DFT results

Q: What does GGA-PBEsol give for tetragonal Ba5Sc2Nb14O23F2 (I4/mmm)?
A: The shear modulus is 93 GPa and the Young's modulus is 235 GPa.

Task: estimate the r²SCAN result for Mn3GaB (Pm-3m).
Answer: energy of formation -0.1 eV/atom

Q: What does r²SCAN give for filled skutterudite EuPt4Ge12?
A: The bulk modulus is 113 GPa.

Task: estimate the HSE result for cubic TlBaBiTeO6 (F-43m).
Answer: calculated least direct gap 2.82 eV

Q: What does r²SCAN give for TiTc (Pm-3m)?
A: The energy of formation is -0.5 eV/atom.

Q: What does r²SCAN give for tetragonal cesium rhodium platinum germanide CsRhPtGe2 (I-4m2)?
A: The density is 7.58 g/cm³, the energy above competing phases is -34 meV/atom and the states at Fermi level is 0.18 per eV per atom.

Task: estimate the r²SCAN result for hexagonal barium vanadium tungsten oxide BaV2WO6 (P-62m).
Answer: volume 13 Å³/atom

Q: What does r2SCAN+rVV10 give for a (100)-oriented surface of triclinic Hg10GeTcSe4S8 (P1)?
A: The surface energy is 0.2 J/m2.

Task: estimate the r2SCANh result for monoclinic strontium titanium oxide SrTiO3 (C2/m).
Answer: net moment 0.0 μB/atom

Task: estimate the r2SCAN+U result for cubic iron gallium oxide FeGa3O6 (Ia-3).
Answer: density 5.94 g/cm³ and energy above competing phases 52 meV/atom

Q: What does r2SCAN+rVV10 give for WMoSe2S2 (P-6m2)?
A: The shear modulus is 39 GPa and the Young's modulus is 95 GPa.

Task: estimate the r2SCAN+U result for monoclinic vanadium oxide V5O12 (C2).
Answer: energy of formation -2.3 eV/atom